Computed values

According to r²SCAN, Cs3RbAuCl3 in Pm-3m has a volume of 43 Å³/atom.